* β-Si3N4(0001) with 6.0 NH2 and 6.0 NH per nm², band of the C-C stretch of CH bonded to two C (mixed with the Si-C stretch of C bonded to two C and Si; bend of CH bonded to two C; the 3rd highest in wavenumber of 3 such; one mode per cell) at the reacting site after the step N-H* + SiPh(OMe)3 → N-SiPh(OMe)2* + MeOH, 1.5 nm² cell: r2SCAN+rVV10 (remark: not checked against measurements; the product may have lower forms) IR intensity per cell with the field normal to the surface 4.6 km/mol
* a-InGaZnO₄ with 6.9 surface OH sites per nm², band of the Si-H stretch of SiH2 bonded to two O (the lower in wavenumber of 2 such; one mode per cell) at the reacting site after the step O-H* + O-SiH2(NHtBu)* → (O)2SiH2* + tBuNH2 (earlier: SiH2(NHtBu)2 binds at O-H and loses NHtBu as tBuNH2), lateral cell size 1.2 nm²: rev-vdW-DF2 (remark: not checked against measurements; one small patch, and a learned potential made the glass; the product may have lower forms) IR intensity per cell with the field normal to the surface 12 km/mol
* Q³ α-cristobalite SiO₂(101) surface (4.9 SiOH nm⁻²), band of the bend of MoH bonded to three Cl and O (one mode per cell) at the reacting site after the step O-MoCl4* + SiH4 → O-MoHCl3* + SiH3Cl (earlier: MoCl5 binds at O-H and loses Cl as HCl), lateral cell size 1.6 nm²: rev-vdW-DF2 (remark: not checked against measurements; the product may have lower forms) IR intensity per cell with the field normal to the surface 0.1 km/mol
* hydroxyl-covered (0001) face of alpha-Al₂O₃ with 15.3 bridged OH groups/nm², band of the antisymmetric C-H stretch of CH3 bonded to Si (the lower in wavenumber of 2 such; 2 modes per cell) at the reacting site after the step O-H* + O-SiMe2(NMe2)* → (O)2SiMe2* + HNMe2 (earlier: SiMe2(NMe2)2 binds at O-H and loses NMe2 as HNMe2), lateral cell size 1.4 nm²: rev-vdW-DF2 (remark: not checked against measurements; the product may have lower forms) IR intensity per cell with the field normal to the surface 11 km/mol
* otherwise H-terminated Si(110), band of the bend of SiH bonded to three Si (2 modes per cell) at the reacting site before the step Cl* + H* → HCl(g) (at two top atoms that face each other across a trough (Ge-Cl and Ge-H)), lateral cell size 1.3 nm²: r2SCAN+rVV10 (remark: not checked against measurements) IR intensity per cell with the field normal to the surface 1.4 km/mol
* Mo(110) with no preadsorbed species, band of the Mo-O stretch of O bonded to C and three Mo (mixed with the skeletal bend at Mo bonded to 10 Mo and O; the lower in wavenumber of 2 such; one mode per cell) at the reacting site before the step OMe* + H* → MeOH (earlier: MeOH dissociates at a bond to H), lateral cell size 1.1 nm²: PBEsol (remark: not checked against measurements) IR intensity per cell with the field normal to the surface 0.1 km/mol
* TiN(111) capped by a complete O layer occupying the sites the next N layer would take, one O in three bearing H, band of the bend of OH bonded to three Ti (the lower in wavenumber of 2 such; 5 modes per cell), lateral cell size 0.9 nm²: rev-vdW-DF2 (remark: not checked against measurements; an idealized termination) IR intensity per cell with the field normal to the surface 5.0 km/mol
* Ir(111) with no preadsorbed species, band of the twist of NH2 bonded to two Ir (the higher in wavenumber of 2 such; one mode per cell) at the reacting site after the step N2H4 → NH2* + NH2* (N2H4 dissociates at its N-N bond), lateral cell size 1.0 nm²: PBEsol (remark: not checked against measurements; the product may have lower forms) IR intensity per cell with the field normal to the surface 0.0 km/mol
* hydroxylated anatase TiO₂(001) at a terminal-OH coverage of 4.7 per square nanometre, band of the O-H stretch of hydrogen-bonded OH bonded to Ti (the lower in wavenumber of 2 such; 2 modes per cell), lateral cell size 1.3 nm²: PBEsol (remark: not checked against measurements; the real surface's full reconstruction is left out) IR intensity per cell with the field normal to the surface 33 km/mol
* Ru(0001) surface with a (2×2) overlayer of O in hcp hollows at 0.25 ML coverage, band of the C-H stretch of CH bonded to two C and Pt (4 modes per cell) at the reacting site after the step Pt(MeCp)Me3 → C9H15Pt* + H* (Pt(MeCp)Me3 dissociates at a C-H bond of the ring's methyl), lateral cell size 1.0 nm²: r2SCAN+rVV10 (remark: not checked against measurements; the product may have lower forms) IR intensity per cell with the field normal to the surface 0.2 km/mol
* a-HfO₂ with 6.7 surface OH sites per nm², band of the O-H stretch of hydrogen-bonded OH bonded to two Hf (one mode per cell) at the reacting site before the step O-H* + MoO2Cl2 → O-MoO2Cl* + HCl, lateral cell size 1.2 nm²: rev-vdW-DF2 (remark: not checked against measurements; one small patch, and a learned potential made the glass) IR intensity per cell with the field normal to the surface 8.6 km/mol
* hydroxylated m-ZrO₂(1̄11) (4.5 μ-OH per nm²), band of the bend of OH bonded to Hf and two Zr (the higher in wavenumber of 2 such; one mode per cell) at the reacting site before the step O-HfCl3* + H2O → O-HfCl2(OH)* + HCl (earlier: HfCl4 binds at O-H and loses Cl as HCl), lateral cell size 1.3 nm²: r2SCAN+rVV10 (remark: not checked against measurements) IR intensity per cell with the field normal to the surface 39 km/mol
* clean 2×1-reconstructed Ge(001) surface, band of the bend of GeH bonded to three Ge (2 modes per cell) at the reacting site after the step GeH4(g) → GeH3* + H* (at the two atoms of one dimer (bare Ge and bare Ge)), lateral cell size 2.6 nm²: PBEsol (remark: not checked against measurements; the product may have lower forms; rough, from few k-points) IR intensity per cell summed over both in-plane directions 980 km/mol